{"compound": "Pb3Cr2(PO4)4", "space_group": "P21/c, #14", "method": "r2SCAN+U", "average spin moment ms per Cr site including the moments it induces [Bohr magnetons]": 3}
{"compound": "Sr2Fe2O5", "space_group": "Pbam, #55", "method": "DFT-r2SCAN", "average spin moment ms per Fe site including the moments it induces [Bohr magnetons]": 4.59}
{"compound": "CrVSe3", "space_group": "P21/m", "method": "DFT-r2SCAN", "average spin moment ms per Cr site including the moments it induces [Bohr magnetons]": 3, "average spin moment ms per V site including the moments it induces [Bohr magnetons]": 2}
{"compound": "C12H32CuLi2O18", "space_group": "P1, #1", "method": "r2SCAN+rVV10", "average spin moment ms per Cu site including the moments it induces [Bohr magnetons]": 1}